Calculated properties

Within rev-vdW-DF2, the band of the rock of SiH3 bonded to Si (2 modes per cell) at the reacting site after the step Si2H6(g) → Si2H5* + H* (at the two atoms of one dimer (bare Si and bare Si)) on clean Si₀.₅Ge₀.₅(001) with the 2×1 reconstruction (2.5 nm² per periodic cell) (remark: not checked against measurements; the product may have lower forms) is found to have an infrared intensity (per cell, field normal to the surface) of 7.1 km/mol.